## SiH3 adsorbed on Si-terminated CoSi2(111) precovered with 4.0 cyclopentadienyl (Cp) per nm², supercell area of 1.49 nm²
rev-vdW-DF2 results
remark: the layer rearranges into a higher form than its reference, and a lower one may exist; the layer has a lower arrangement that the search missed
shortest bond from adsorbate Si to surface Co: 2.31 Å
shortest bond from adsorbate Si to surface Si: 2.88 Å
longest Si-H bond length within the adsorbate: 1.52 Å

## SiH2CH3 adsorbed on Co/Si-terminated CoSi(100) precovered with 4.3 PF3 per nm², 1.17 nm² cell
rev-vdW-DF2 results
shortest bond from adsorbate Si to surface Co: 2.33 Å
shortest bond from adsorbate Si to surface Si: 2.40 Å
shortest bond from adsorbate H to surface Co: 1.58 Å
longest C-H bond length within the adsorbate: 1.10 Å
C-Si bond length within the adsorbate: 1.87 Å
longest Si-H bond length within the adsorbate: 1.68 Å